Calculated properties

| crystal | space group | system | functional | remark | result |
|---|---|---|---|---|---|
| one W atom on free-standing monolayer 1H-WSe2 with two neighbouring Se vacancies in the upper face | - | at the transition state for passing through | r²SCAN+rVV10 | - | E_def(sheet) 4.19 eV |
| organosilicate glass (SiCOH) with one methyl group to three Si (modelled as Si30C10O55H30) | - | one CO molecule, at one cell's lowest site, centred 2.58 Å from the nearest atom of the undisturbed glass, closest contact C to H 2.69 Å | r²SCAN on r²SCAN+rVV10 geometries | not checked against measurements; the glass is a bond-switching model | E_sol (vs. free gas, < 0 if bound) -0.05 eV |
| aqueous germanium–hydrogen bond oxidation in the Ge(SiH3)2F–H cluster model of SiGe with H2O2 as the oxidant | - | 3 further explicit waters, etchant at 1 mol/L, multistep oxidation | LC-ωPBE-D3(BJ)/SMD//B3LYP-D4 | this method missed its lab check; the change with temperature is unreliable; ωB97M-V's barriers for Ge and SiGe are far above those from measured etch rates | common logarithm of the transition-state theory (TST) rate per bond per second in 1 molar etchant at 80 °C -12.5 |
| the gas-phase dissociation GaOBr → GaO + Br | - | - | CCSD(T)//ωB97X-D3(BJ) | not checked against measurements | dissociation energy at 0 K 3.19 eV |
| PtAl2 | Fm-3m | cleavage on the (110) plane, fluorite-type structure, cut between atomic planes 2.09 Å apart, with Pt and Al outermost on both sides | r2SCAN | - | tensile stress across the cleavage plane when rigidly opened by 0.15 Å 11.1 GPa; tensile stress across the cleavage plane when rigidly opened by 0.3 Å 17.3 GPa; tensile stress across the cleavage plane when rigidly opened by 0.45 Å 20.2 GPa; tensile stress across the cleavage plane when rigidly opened by 0.6 Å 20.8 GPa; tensile stress across the cleavage plane when rigidly opened by 0.8 Å 19.4 GPa; tensile stress across the cleavage plane when rigidly opened by 1.05 Å 16.4 GPa |
| the gas-phase dissociation NF2Br → NF2 + Br | - | - | r²SCAN-D4//ωB97X-D3(BJ) | not checked against measurements | dissociation energy at 0 K 1.02 eV |
| Si(100) 2×1 with both atoms of every dimer bearing one Br | - | etch step (*Si)SiBr3 → *SiBr + SiBr2(g) (SiBr2 leaving; once the site has reacted with 2 HBr), 1.18 nm² cell | HSE06-D3(BJ)//r²SCAN+rVV10 | r2SCAN+rVV10 missed its lab check on desorption; includes the strain of a crowded layer | E_rxn to the isolated products 0.88 eV; desorption energy (E_des) of the gas-phase product 0.63 eV |
| perovskite SrTiO3:Hf (3 Hf_Ti per 8 f.u.) | - | one quasi-random cell, stress-free, space group P1 | LDA | not checked against measurements | calculated band gap 2.27 eV |
| an interstitial N2 molecule in amorphous InGaZnO4 of low density (5.53 g/cm³) | - | Fermi level at the conduction band minimum, against N2 gas | r2SCAN | a learned potential made the glass; not checked against measurements; without dispersion | formation energy SD over void-adjacent sites (net charge 0) 0.35 eV |
| bare W(110) versus amorphous Si3N4 with 4.3 NH2 and 4.3 NH per nm² | - | initial uptake of MoF6 after the inhibitor acetic acid (100 Pa; a layer with a one-molecule gap in each cell wherever it stays), precursor at 10 Pa | transition-state theory on r²SCAN+rVV10 (no better than guessing on published processes) | this method missed its lab check on sticking probabilities; first steps on ideal surfaces, not a film's selectivity; one patch of a glass that a learned potential made; the limits are for a further step that takes 1 s or no time; the slab has a lower form; this approach missed its lab check on selectivity; uptake on W(110) is rough | lower limit of log10 of the uptake-rate ratio W(110)/Si3N4 at 250 °C 1.8; lower limit of log10 of the uptake-rate ratio W(110)/Si3N4 at 400 °C 2.0; upper bound for the uptake rate on W(110) relative to that on Si3N4, as log10, at 250 °C 5.6; upper bound for the uptake rate on W(110) relative to that on Si3N4, as log10, at 400 °C 6.3 |
| 4H-SiC | P63mc | Br on C's site, 4H polytype, hexagonal (h) C site, charge +3 | PBEsol (partly with r²SCAN force constants) + T-matrix | not checked against measurements; the defect's scattering is probably a little low; a weak resonance can come from the cell's size; from a small supercell, whose images affect the defect strongly | resonant frequency of phonon–defect scattering 4.6 THz |
| CO2 adsorbed on amorphous Al2O3 with 7.2 OH per nm² | - | coverage 0.90 per nm², intact | ωB97M-V//r²SCAN+rVV10 | not checked against measurements; one small patch, and a learned potential made the glass; the surface is metastable, as it has a lower form; at best metastable, as a reacted form is lower in r2SCAN+rVV10 | adsorbate binding energy Eb (more negative = stronger binding) -0.55 eV |